compound  space group  measured  method  result
Sr3PbSe4  Cmmm  -  r²SCAN+rVV10  density 5.40 g/cm³; energy above competing phases 10 meV/atom; cohesive energy 4.41 eV/atom
orthorhombic molybdenum monoboride  -  density 8.4 g/cm³ (β)  DFT (r2SCAN)  density 8.61 g/cm³; energy above competing phases 12 meV/atom; cohesive energy 6.42 eV/atom; states at Fermi level 0.43 per eV per atom
Zr3Ge2C2  R-3m  -  DFT (r2SCAN)  density 6.53 g/cm³; energy above competing phases 163 meV/atom; cohesive energy 6.40 eV/atom; states at Fermi level 0.29 per eV per atom
MgPt2Si  P63/mmc  -  DFT (r2SCAN)  density 11.57 g/cm³; energy above competing phases 45 meV/atom; cohesive energy 5.23 eV/atom; states at Fermi level 0.33 per eV per atom
Pr$_{8}$O$_{7}$Br$_{8}$  P$\bar{4}$m2, No. 115  -  r²SCAN+rVV10  density 6.33 g/cm³; energy above competing phases 0 meV/atom
La$_{3}$MoO$_{6}$  R$\bar{3}$, No. 148  -  r²SCAN+U+rVV10  density 6.19 g/cm³; energy above competing phases 63 meV/atom
Sc2Ru3Sn2  I4/mmm  -  DFT (r2SCAN)  density 8.52 g/cm³; energy above competing phases 226 meV/atom; cohesive energy 5.14 eV/atom; states at Fermi level 0.46 per eV per atom
potassium gallium disulfide  I$\bar{4}$2d, No. 122  -  DFT (r2SCAN)  density 2.85 g/cm³; energy above competing phases 55 meV/atom; cohesive energy 3.59 eV/atom
barium disilicate  Cmce, No. 64  BaSi2O5 (sanbornite (β, orthorhombic), Pnma): density 3.7 g/cm³  DFT (r2SCAN)  density 5.08 g/cm³; energy above competing phases 159 meV/atom; cohesive energy 6.21 eV/atom
KAg$_{23}$Ni$_{7}$InF$_{48}$  P1, No. 1  -  r²SCAN+U  density 6.04 g/cm³; energy above competing phases 19 meV/atom; states at Fermi level 0.19 per eV per atom
Hf$_{4}$Te$_{23}$  C2/m, No. 12  -  r²SCAN+D4  density 6.33 g/cm³; energy above competing phases 36 meV/atom; states at Fermi level 0.19 per eV per atom
Ti8Al2SbN4  Pmm2  -  DFT (r2SCAN)  density 4.85 g/cm³; energy above competing phases 113 meV/atom; cohesive energy 5.64 eV/atom; states at Fermi level 0.51 per eV per atom